* tetragonal Ga3Al2As3Sb2 (space group I-4m2, tetragonal), +1.5% uniaxial strain along [110], other dimensions held: DFT-PBE elastic strain energy 1.497 meV per atom, uniaxial stress σ (positive in tension) 1.302 GPa
* rhombohedral WMoS4 (space group R3m, rhombohedral), +0.75% biaxial strain in the (0001) plane: PET-OMat-S+D3(BJ) (machine-learned potential) elastic strain energy 1.536 meV per atom, mean in-plane normal stress in the tension-positive convention 1.897 GPa
* PtCu2 (space group P-3m1), +1.5% biaxial strain in the (0001) plane, other dimensions held: PET-MAD-S 1.6 (machine-learned potential) elastic strain energy 7.550 meV per atom, mean in-plane normal stress in the tension-positive convention 5.910 GPa
* trigonal NbZr2O6 (space group P-3m1, trigonal), -1% biaxial strain in the (11-20) plane: PET-OMat-S (machine-learned potential) elastic strain energy 2.796 meV per atom, mean in-plane normal stress in the tension-positive convention -4.115 GPa
* orthorhombic MgCoGeO4 (space group Imma, orthorhombic), +1% biaxial strain in the (010) plane: MACE-MPA-0 (machine-learned potential) elastic strain energy 1.848 meV per atom, mean in-plane normal stress in the tension-positive convention 2.765 GPa
* NaLaTi2O6 (space group Amm2), +3.6% shear strain between [010] and [001]: DFT-PBE elastic strain energy 2.157 meV per atom
* anatase-type tin(IV) oxide, +1.2% biaxial strain in the (001) plane: rigid-ion Morse (force field) elastic strain energy 4.264 meV per atom, mean in-plane normal stress in the tension-positive convention 4.243 GPa
* orthorhombic YBa2Cu3O7 (space group Pmmm, orthorhombic), -1% biaxial strain in the (001) plane: PET-MAD-S 1.6 (machine-learned potential) elastic strain energy 2.703 meV per atom, mean in-plane normal stress in the tension-positive convention -3.315 GPa
* HfZr2GeO8 (space group I-4), +0.5% biaxial strain in the (001) plane: MACE-MPA-0 (machine-learned potential) elastic strain energy 0.788 meV per atom, mean in-plane normal stress in the tension-positive convention 2.234 GPa
* CrPbO4 (space group Cmmm), +0.5% biaxial strain in the (001) plane: SevenNet-l3i5 (machine-learned potential) elastic strain energy 0.279 meV per atom, mean in-plane normal stress in the tension-positive convention 0.751 GPa
* rhombohedral ScZnAlO4 (space group R3m, rhombohedral), +2% biaxial strain in the (0001) plane, other dimensions held: DFT-r2SCAN elastic strain energy 10.80 meV per atom, mean in-plane normal stress in the tension-positive convention 7.796 GPa
* InGaSSe, 2D slab, -0.5% biaxial strain in its plane: PET-OMAD-S+D3(BJ) (machine-learned potential) elastic strain energy 0.419 meV per atom, mean in-plane stress (σ_xx + σ_yy)/2 (negative in compression) -0.446 N/m
* monoclinic SnSi5C4Ge2 (space group Cm, monoclinic), +2.25% biaxial strain in the (010) plane: DFT-r2SCAN (remark: doubtful) elastic strain energy 14.10 meV per atom
* zinc-blende indium monoantimonide (space group F-43m, cubic), +2% biaxial strain in the (111) plane, other dimensions held: PBE+D4 elastic strain energy 8.428 meV per atom, mean in-plane normal stress in the tension-positive convention 1.834 GPa
* Sn3SiC4 (space group P-43m), +1.6% biaxial strain in the (001) plane: SevenNet-l3i5 (machine-learned potential) elastic strain energy 4.303 meV per atom, mean in-plane normal stress in the tension-positive convention 2.905 GPa
* rhombohedral In5Ga2P4As3 (space group R3m, rhombohedral), +3% biaxial strain in the (11-20) plane: GFN1-xTB (tight binding) elastic strain energy 15.36 meV per atom, mean in-plane normal stress in the tension-positive convention 3.210 GPa
* hexagonal titanium(IV) carbide (TiC) (space group P63/mmc, hexagonal), +2% biaxial strain in the (10-10) plane, other dimensions held: DFT-PBEsol (remark: doubtful) elastic strain energy 13.82 meV per atom
* Ge9Si (space group R3m), -1% biaxial strain in the (0001) plane: Tersoff (force field) elastic strain energy 2.680 meV per atom, mean in-plane normal stress in the tension-positive convention -1.947 GPa
* Al2CoCu (space group P4/mmm), +2.4% uniaxial strain along [110], other dimensions held: MACE-MPA-0 (machine-learned potential) elastic strain energy 5.591 meV per atom, uniaxial stress σ (positive in tension) 5.836 GPa
* cubic Sc3InN4 (space group P-43m, cubic), -1% biaxial strain in the (111) plane: DFT-PBE elastic strain energy 2.412 meV per atom, mean in-plane normal stress in the tension-positive convention -2.474 GPa
* tetragonal SiGeO4 (space group I41md, tetragonal), +2% uniaxial strain along [001]: DFT-PBEsol elastic strain energy 5.183 meV per atom, uniaxial stress σ (positive in tension) 9.475 GPa
* hexagonal TaNbN2 (space group P-6m2, hexagonal), +1.8% shear strain between [1-100] and [0001]: PET-OMAD-S (machine-learned potential) elastic strain energy 1.977 meV per atom, shearing stress 3.477 GPa
* tetragonal Sr2TiSnO6 (space group P4/mmm, tetragonal), +6.75% shear strain between [110] and [001]: DFT-PBEsol elastic strain energy 18.13 meV per atom, shearing stress 6.809 GPa
* w-boron nitride (space group P63mc, hexagonal), +1.12% shear strain between [1-100] and [11-20]: non-SCC DFTB (tight binding) elastic strain energy 0.773 meV per atom, shearing stress 3.470 GPa
* SrAl2TiO6 (space group Imm2), -2% biaxial strain in the (010) plane: MACE-MPA-0 (machine-learned potential) elastic strain energy 8.587 meV per atom, mean in-plane normal stress in the tension-positive convention -6.734 GPa
* monoclinic AlInGa4As6 (space group Cm, monoclinic), +2.4% biaxial strain in the (001) plane: MACE-MPA-0 (machine-learned potential) elastic strain energy 10.95 meV per atom, mean in-plane normal stress in the tension-positive convention 2.844 GPa
* GeSi13 (space group Cm), -4.5% biaxial strain in the (001) plane, other dimensions held: MACE-MPA-0 (machine-learned potential) elastic strain energy 58.02 meV per atom, mean in-plane normal stress in the tension-positive convention -11.02 GPa
* monoclinic TiZr2TaSe8 (space group C2/m, monoclinic), -0.75% biaxial strain in the (100) plane: PBE+D3(BJ) elastic strain energy 1.069 meV per atom, mean in-plane normal stress in the tension-positive convention -1.036 GPa
* perovskite-type RbNbO3 (space group Amm2), -1.2% uniaxial strain along [001]: rev-vdW-DF2 elastic strain energy 0.767 meV per atom, uniaxial stress σ (positive in tension) -1.531 GPa
* trigonal Pt2TlS3 (space group P-3m1, trigonal), +1.5% biaxial strain in the (0001) plane: AM05 elastic strain energy 3.517 meV per atom, mean in-plane normal stress in the tension-positive convention 1.778 GPa
* Ta3SnS6 (space group P63/mcm), -2.4% biaxial strain in the (11-20) plane: DFT-PBEsol elastic strain energy 12.07 meV per atom, mean in-plane normal stress in the tension-positive convention -3.988 GPa
* trigonal WMoSe2Te2 (space group P3m1, trigonal), +1.6% uniaxial strain along [1-100]: rev-vdW-DF2 elastic strain energy 2.497 meV per atom, uniaxial stress σ (positive in tension) 2.220 GPa